[r2SCAN-L] Mo3Ta4 [I4/mmm, No. 139], +1% [100] uniaxial strain: electronic density of states near the Fermi level (within about 0.2 eV) = 0.889 states/eV per atom, E_strained − E_unstrained = 0.884 meV atom⁻¹, applied uniaxial stress (σ > 0 for tension) = 2.093 GPa
[PBEsol] AgCu2In5 [Cm, No. 8], -2.4% (001) biaxial strain, out-of-plane dimension fixed: E_strained − E_unstrained = 12.48 meV atom⁻¹, average in-plane stress (tensile positive) = -4.467 GPa